Calculations on amorphous Nb38Ti28W18Zr16 oxide with r2SCAN+rVV10 (remark: a learned potential made the glass) yield a harmonic heat capacity (100 K) of 0.190 J/(g K), a harmonic heat capacity (150 K) of 0.287 J/(g K), a harmonic heat capacity (200 K) of 0.361 J/(g K), a harmonic heat capacity (250 K) of 0.417 J/(g K), a harmonic heat capacity (300 K) of 0.460 J/(g K) and a harmonic heat capacity (400 K) of 0.516 J/(g K).

Calculations on a-Si₀.₅₈₉C₀.₁₅₁N₀.₂₆:H (27 at.% H, ρ = 2.279 g/cm³) with r2SCAN+rVV10 (remark: a learned potential made the glass) yield a Young's modulus of 120.609 GPa, a mean bond length of 1.952 Å, a formation energy of -0.264 eV/atom and a pressure of 0.683 GPa.

Calculations on a-Si₀.₈₁₂N₀.₁₈₈:H (31 at.% H, ρ = 2.288 g/cm³) with r2SCAN meta-GGA (remark: a learned potential made the glass) yield a static dielectric constant of 10.921.

With r2SCAN+rVV10, we obtain for amorphous Ti41Sr31Zr28 oxide (remark: a learned potential made the glass) a density of 4.518 g/cm³, a Young's modulus of 95.443 GPa, a mean coordination of the cations of 6.218, a mean bond length of 2.225 Å and a formation energy of -3.466 eV/atom.

With r2SCAN+rVV10, we obtain for a-In–Ge–Se–S (16 at.% In, 18 at.% Ge, 37 at.% Se and 29 at.% S) (remark: a learned potential made the glass) an electronic dielectric constant of 6.38 and a static dielectric constant of 12.8.

Calculations on a-SiBON (31 at.% Si, 3.4 at.% B, 62.3 at.% O and 3.3 at.% N) with r2SCAN+rVV10 (remark: a learned potential made the glass) yield a mean Born charge (B) of 2.18 e, a mean Born charge (N) of -1.90 e, a mean Born charge (O) of -1.63 e and a mean Born charge (Si) of 3.23 e.

With r2SCAN meta-GGA, we obtain for amorphous Ge35Se34Te31 (remark: a learned potential made the glass) a static dielectric constant of 18.088.

With r2SCAN+rVV10, we obtain for amorphous titanium zinc niobium oxide (Zn/(Ti+Zn+Nb) = 0.34, Nb/(Ti+Zn+Nb) = 0.19) (remark: a learned potential made the glass) a harmonic heat capacity (100 K) of 0.231 J/(g K), a harmonic heat capacity (150 K) of 0.352 J/(g K), a harmonic heat capacity (200 K) of 0.447 J/(g K), a harmonic heat capacity (250 K) of 0.518 J/(g K), a harmonic heat capacity (300 K) of 0.570 J/(g K) and a harmonic heat capacity (400 K) of 0.636 J/(g K).

Calculations on amorphous tin zinc gallium zirconium oxide (Zn/(Sn+Zn+Ga+Zr) = 0.21, Ga/(Sn+Zn+Ga+Zr) = 0.2, Zr/(Sn+Zn+Ga+Zr) = 0.14) with r2SCAN+rVV10 (remark: a learned potential made the glass; this method failed its lab check; its conductivities tend to be low) yield a Allen-Feldman thermal conductivity (600 K) of 1.02 W/(m K).

With r2SCAN+rVV10, we obtain for a-Ge–Te–Se (26 at.% Ge, 40 at.% Te and 34 at.% Se) (remark: a learned potential made the glass) a harmonic heat capacity (500 K) of 0.254 J/(g K) and a harmonic heat capacity (600 K) of 0.255 J/(g K).

With r2SCAN+rVV10, we obtain for a-HfAlON (23.5 at.% Hf, 17.7 at.% Al, 29.4 at.% O and 29.4 at.% N) (remark: a learned potential made the glass) a harmonic heat capacity (100 K) of 0.122 J/(g K), a harmonic heat capacity (150 K) of 0.187 J/(g K), a harmonic heat capacity (200 K) of 0.241 J/(g K), a harmonic heat capacity (250 K) of 0.284 J/(g K), a harmonic heat capacity (300 K) of 0.318 J/(g K) and a harmonic heat capacity (400 K) of 0.362 J/(g K).

With r2SCAN meta-GGA, we obtain for amorphous Ta76Hf24 oxide (remark: a learned potential made the glass) a static dielectric constant of 18.527.

With r2SCAN+rVV10, we obtain for amorphous zirconium tantalum oxide (Ta/(Zr+Ta) = 0.36) (remark: a learned potential made the glass) a density of 6.53 g/cm³.

Calculations on a-Ge–Se–S (8 at.% Ge, 36 at.% Se and 56 at.% S) with r2SCAN+rVV10 (remark: a learned potential made the glass) yield an electronic dielectric constant of 5.23 and a static dielectric constant of 6.04.

Calculations on a-HfLuAlON (29.3 at.% Hf, 6.4 at.% Lu, 4.4 at.% Al, 29.9 at.% O and 29.9 at.% N) with r2SCAN+rVV10 (remark: a learned potential made the glass; this method failed its lab check; its conductivities tend to be low) yield a Allen-Feldman thermal conductivity (100 K) of 0.391 W/(m K), a Allen-Feldman thermal conductivity (150 K) of 0.523 W/(m K), a Allen-Feldman thermal conductivity (200 K) of 0.627 W/(m K), a Allen-Feldman thermal conductivity (250 K) of 0.705 W/(m K), a Allen-Feldman thermal conductivity (400 K) of 0.836 W/(m K) and a Allen-Feldman thermal conductivity (500 K) of 0.878 W/(m K).

Calculations on amorphous silicon strontium oxide (Sr/(Si+Sr) = 0.39) with r2SCAN+rVV10 (remark: a learned potential made the glass) yield a mean Born charge (O) of -1.75 e, a mean Born charge (Si) of 3.06 e and a mean Born charge (Sr) of 2.42 e.